[DFT-HSE06] CuAu-ordered Ga0.5Al0.5As (space group P-4m2), Ba_Ga center, alloy with ordered site occupancies: nearest-neighbor Ba-As distance (charge state 0) = 2.95 Å, displacement of Ba from the lattice site in charge state 0 = 0.86 Å, nearest-neighbor Ba-As distance (charge state -1) = 2.99 Å, displacement of Ba from the lattice site in charge state -1 = 0.67 Å
[DFT-HSE06] gallium arsenide (GaAs), Ba_Ga center: nearest-neighbor Ba-As distance (charge state +1) = 2.96 Å, displacement of Ba from the lattice site in charge state +1 = 1.26 Å, nearest-neighbor Ba-As distance (charge state 0) = 2.93 Å, displacement of Ba from the lattice site in charge state 0 = 1.16 Å, nearest-neighbor Ba-As distance (charge state -1) = 2.91 Å, displacement of Ba from the lattice site in charge state -1 = 1.07 Å